Task: estimate the GAM result for Mo2Rh (Cmme, No. 67).
Answer: average volume per atom 15.3 Å³ per atom

Task: estimate the PET-OMat-S+D3(BJ) (machine-learned potential) result for Ba4Bi2O (I4mm, No. 107).
Answer: average volume per atom 37.4 Å³ per atom

Q: What does optB88-vdW give for RbLi2SbBr6 (R-3, No. 148)?
A: The average volume per atom is 32.7 Å³ per atom.

Q: What does LDA give for KNaBa2Br6 (R3, No. 146)?
A: The average volume per atom is 35.3 Å³ per atom.